Computed values

* non-crystalline In–Ga–Zn oxide with [In]:[Ga]:[Zn] = 2:1:3, O atom (bonded to 1 In, 1 Ga and 1 Zn; to 2 In, 1 Ga and 1 Zn without the defect; 2.83 Å from the defect) at an O vacancy (charge +2; the missing O was bonded to 1 Ga and 3 Zn; nearest metals Zn at 2.3 Å, Zn at 2.4 Å, Zn at 2.6 Å, Ga at 3.0 Å and Zn at 3.4 Å): HSE06 on r²SCAN geometries (remark: such values missed their lab check; a learned potential made the glass) ¹⁷O quadrupole coupling C_Q (eQV_zz/h) 5.44 MHz
* non-crystalline In–Ga–Zn oxide with [In]:[Ga]:[Zn] = 1:4:1, O atom (bonded to 2 In and 2 Ga at 1.82 to 2.22 Å), pristine, quenched model 3: LAK on r²SCAN geometries (remark: such values missed their lab check; a learned potential made the glass) ¹⁷O quadrupole coupling C_Q (eQV_zz/h) -2.02 MHz
* amorphous gallium-zinc oxide (5:1 Ga:Zn), O atom (bonded to 4 Ga; 3.43 Å from the defect) at interstitial H (charge +1; as a hydroxyl; nearest metals Ga at 2.3 Å, Ga at 2.8 Å, Ga at 2.9 Å, Zn at 2.9 Å and Ga at 3.1 Å): HSE06 on r²SCAN geometries (remark: such values missed their lab check; a learned potential made the glass) ¹⁷O quadrupole coupling C_Q (eQV_zz/h) 3.82 MHz
* glassy Ga$_{2}$O$_{3}$, O atom (bonded to 3 Ga; 3.05 Å from the defect) at an O vacancy with one H 2.1 Å away (charge -1; as H on metal; the missing O was bonded to 3 Ga; the metals nearest to the vacant site are Ga at 1.4 Å, Ga at 1.6 Å, Ga at 2.2 Å, Ga at 3.2 Å and Ga at 3.6 Å): LAK on r²SCAN geometries (remark: such values missed their lab check; a learned potential made the glass; metals trap two of the electrons) ¹⁷O quadrupole coupling C_Q (eQV_zz/h) 5.28 MHz
* amorphous In-Ga-Zn oxide (In:Ga:Zn = 1:2:1), O atom (bonded to 1 In, 1 Ga and 1 Zn; 3.05 Å from the defect) at an O vacancy (charge +2; the missing O was bonded to 1 In and 2 Ga; nearest metals Ga at 2.0 Å, In at 2.4 Å, Ga at 3.0 Å, Ga at 3.1 Å and Ga at 3.2 Å): LAK on r²SCAN geometries (remark: such values missed their lab check; a learned potential made the glass) ¹⁷O quadrupole coupling C_Q (eQV_zz/h) 4.95 MHz
* amorphous indium-gallium oxide (2:1 In:Ga), O atom (bonded to 4 In; 2.83 Å from the defect) at an O vacancy (charge 0; the missing O was bonded to 2 In and 2 Ga; nearest metals Ga at 1.6 Å, Ga at 1.7 Å, In at 2.6 Å, In at 2.8 Å and Ga at 3.4 Å): DFT (r2SCAN) (remark: such values missed their lab check; a learned potential made the glass; includes a lasting rearrangement of the glass) ¹⁷O quadrupole coupling C_Q (eQV_zz/h) 3.40 MHz, asymmetry parameter η of the electric field gradient tensor 0.30
* reduced-density amorphous InGaZnO$_{4}$ (ρ = 5.24 g cm⁻³), O atom (neighbours Ga at 1.84 Å (which has 4 O), Zn at 1.87 Å (3 O), Zn at 1.90 Å (3 O); 3.25 Å from the defect) at an O vacancy with one H 2.5 Å away (charge -1; as H on metal; the missing O was bonded to 1 In and 2 Zn; the metals nearest to the vacant site are Zn at 1.2 Å, In at 1.9 Å, Zn at 2.8 Å, Ga at 3.1 Å and Ga at 3.4 Å): DFT (r2SCAN) (remark: such values missed their lab check; a learned potential made the glass; metals trap two of the electrons, and in HSE06 such forms are almost never as stable as charge +1) ¹⁷O quadrupole coupling C_Q (eQV_zz/h) 5.34 MHz, asymmetry parameter η of the electric field gradient tensor 0.24
* amorphous gallium-zinc oxide (1:1 Ga:Zn), O atom (bonded to 1 Ga and 2 Zn; to 2 Ga and 2 Zn without the defect; 3.69 Å from the defect) at interstitial H (charge +1; as a hydroxyl; nearest metals Ga at 2.3 Å, Ga at 2.3 Å, Zn at 2.4 Å, Ga at 2.7 Å and Zn at 3.0 Å): LAK on r²SCAN geometries (remark: such values missed their lab check; a learned potential made the glass; includes a lasting rearrangement of the glass) ¹⁷O quadrupole coupling C_Q (eQV_zz/h) -3.99 MHz
* amorphous In-Ga-Zn oxide (In:Ga:Zn = 3:2:1), O atom (bonded to 1 In, 2 Ga and 1 Zn; 2.46 Å from the defect) at an O vacancy holding one H (charge -1; as H on metal; the missing O was bonded to 2 In, 1 Ga and 1 Zn; nearest metals Ga at 1.9 Å, Zn at 2.1 Å, In at 2.2 Å, In at 2.4 Å and In at 3.6 Å): LAK on r²SCAN geometries (remark: such values missed their lab check; a learned potential made the glass; it may ionize in a larger cell; metals trap two of the electrons, and in HSE06 such forms are almost never as stable as charge +1) ¹⁷O quadrupole coupling C_Q (eQV_zz/h) -2.18 MHz
* non-crystalline In–Ga–Zn oxide with [In]:[Ga]:[Zn] = 5:1:6, O atom (bonded to 2 In and 1 Zn; 3.71 Å from the defect) at interstitial H (charge +1; as a hydroxyl; nearest metals Zn at 2.4 Å, Zn at 2.4 Å, In at 2.6 Å, Ga at 2.7 Å and In at 2.9 Å): LAK on r²SCAN geometries (remark: such values missed their lab check; a learned potential made the glass) ¹⁷O quadrupole coupling C_Q (eQV_zz/h) 3.31 MHz
* amorphous indium-zinc oxide (1:3 In:Zn), O atom (bonded to 1 In and 2 Zn; to 2 In and 2 Zn without the defect; 3.93 Å from the defect) at an O vacancy holding one H (charge -1; as H on metal; the missing O was bonded to 1 In and 3 Zn; nearest metals Zn at 1.3 Å, In at 2.0 Å, Zn at 2.1 Å, Zn at 2.3 Å and Zn at 3.1 Å): DFT (r2SCAN) (remark: such values missed their lab check; a learned potential made the glass; it may ionize in a larger cell; metals trap two of the electrons, and in HSE06 such forms are almost never as stable as charge +1) ¹⁷O quadrupole coupling C_Q (eQV_zz/h) 3.52 MHz, asymmetry parameter η of the electric field gradient tensor 0.54
* amorphous In-Ga oxide (In:Ga = 1:2), O atom (bonded to 3 Ga at 1.84 to 2.11 Å), defect-free, quenched sample 7: r²SCAN with semicore states (remark: such values missed their lab check; a learned potential made the glass) ¹⁷O quadrupole coupling C_Q (eQV_zz/h) 4.51 MHz